r2SCAN+rVV10//rev-vdW-DF2 gives Ru(CH2CHCHCH2)(CO)3(a) → Ru(CO)3(a) + CH2CHCHCH2(a) on Ru(0001) precovered with 7.5 × 10¹⁴ CO/cm² (1.59 nm² of surface per periodic cell) (remark: the same calculation in rev-vdW-DF2 missed its lab check on clean surfaces' barriers; the saddle has no imaginary mode on a rigid slab; it binds differently on the clean surface) a ΔΔE_TS (covered − clean, each vs. gas phase) of 2.14 eV.
r2SCAN+rVV10//rev-vdW-DF2 gives CF3CHO* dissociation to CF3CO* + H* on I/Ir(111) with 2.9 I atoms/nm² (1.03 nm² of surface per periodic cell) (remark: the same calculation in rev-vdW-DF2 missed its lab check on clean surfaces' barriers; only an estimate, as no saddle converged; the clean surface's value is doubtful) a ΔΔE_TS (covered − clean, each vs. gas phase) of -0.19 eV.
RPBE//rev-vdW-DF2 gives the elementary step H2O* + Br* ⟶ HBr* + OH* on Br-precovered Mo(321) at 6.3 Br per nm² (1.11 nm² of surface per periodic cell) (remark: the saddle has no imaginary mode on a rigid slab; the saddle is mainly another motion than the bond's breaking; it binds differently on the clean surface) a ΔΔE_TS (covered − clean, each vs. gas phase) of 1.26 eV.
optB88-vdW//rev-vdW-DF2 gives the reaction Rh(acac)(cod)* → Rh(cyclo[CH2CH2CHCHCH2CHCHCH])(acac)* + H* on Rh(211) precovered with 5.6 Al per nm² (1.78 nm² cell, acac: acetylacetonate, cod: 1,5-cyclooctadiene) (remark: the same calculation in rev-vdW-DF2 missed its lab check on clean surfaces' barriers; the clean surface was searched harder than the layer; it binds differently on the clean surface) a ΔΔE_TS (covered − clean, each vs. gas phase) of 1.06 eV.